First-principles data

* CsCr5S8 in C2/m, at 600 K: r²SCAN median speed of heat-carrying phonons along the highest-κ direction 2.2 km s⁻¹, median lifetime of heat-carrying phonons along the direction of highest thermal conductivity 3.1 ps
* Sr2OI2 in Ibam, at 300 K: r2SCAN+rVV10 κ-weighted median phonon group velocity for transport along the least conductive direction 1.1 km s⁻¹, median τ of heat-carrying phonons along the direction of lowest κ 5.1 ps